DFT results

| crystal | space group | system | theory | result |
|---|---|---|---|---|
| TaPt$_5$ | No. 12 | - | r²SCAN | distance from platinum to the closest atom in its first coordination shell 2.724 Å; maximum first-shell bond length around platinum 2.899 Å |
| Hf$_2$SnSb$_3$ | No. 115 | biaxially strained by +2.25% in the (100) plane | PBEsol | calculated band gap E$_g$ 0.0 eV |
| LaCoGa$_5$ | No. 123 | - | PET-OMat-S (machine-learned potential) | elastic stiffness coefficient c$_{44}$ 53.28 GPa; Poisson's ratio from the Hill-averaged bulk and shear moduli 0.212; polycrystalline longitudinal sound velocity 4.619 km s⁻¹; polycrystalline shear wave velocity 2.792 km s⁻¹; θ$_D$^el 344.6 K |
| In$_2$AlP$_2$As | No. 164 | - | optB86b-vdW | volume 20 Å^3/atom |